crystal	space group	system	theory	remark	result
orthorhombic InAlGa6Sb8	Fmm2	far pair	MS0	doubtful: it includes the strain energy of another functional's geometry	pair interaction energy E<sub>int</sub> (negative values indicate attraction) -0.002 eV
Ga<sub>8</sub>P<sub>2</sub>As<sub>5</sub>Sb	Pm	Al<sub>Ga</sub> (site 5 of 8), 1 in 16	r²SCAN+rVV10+SOC	doubtful: it includes the strain energy of another functional's geometry	substitution energy E<sub>sub</sub> -0.3 eV
Cd3ZnSTe3	Amm2	-	DFT-r2SCAN	-	bulk modulus B 45 GPa
Ca<sub>2</sub>Pt<sub>3</sub>CuAs<sub>4</sub>	P-4m2	neutral Cu<sub>As</sub> (site 1 of 3), 30-atom cell, from the pure elements	DFT-r2SCAN	-	ΔE<sub>f</sub> 0.5 eV